Simulation summary

crystal	space group	case	theory	remark	result
Nb5Pt3O	P63/mcm	r2SCAN structure	r2SCAN + spin-orbit coupling	-	mean Fermi velocity 2.90 ×10⁵ m/s
a-HfO2 with an OH site density of 6.7 sites/nm²	-	HfCl4 adsorbed on a full inhibitor layer of 3-hexyne (bound by hexyne + H* → C6H11*; 2.5 per nm²), less one molecule per cell,, 10 Pa gas pressure, 1.19 nm² cell	transition-state theory on HSE06-D3(BJ)//r2SCAN+rVV10	not checked against measurements; one patch of a glass that a learned potential made; with estimated vibrations	log10 of the equilibrium fractional coverage by the intact molecule, ignoring reactions (250 °C) 0.0
B20 CoSi	P213	-	DFT (PBEsol)	not checked against measurements	product ρλ of resistivity and mean free path (constant mean free path) 99.3 ×10⁻¹⁶ Ω m²
fluorine-on-oxygen substitutional defect in amorphous indium-gallium-zinc oxide (In:Ga:Zn molar ratio of 5:1:6)	-	in place of an O atom that was bonded to two Zn (2.02, 2.03 Å) and two In (2.17, 2.19 Å)	HISS	a learned potential made the glass; not checked against measurements; one site in one model	reaction energy of filling the O vacancy (negative if favourable) (from ½F2, charge 0 when empty and +1 when filled, Fermi level at the conduction band minimum) -5.03 eV; reaction energy of filling the O vacancy (negative if favourable) (from ½F2, charge +2 when empty and +1 when filled, Fermi level at the conduction band minimum) -4.87 eV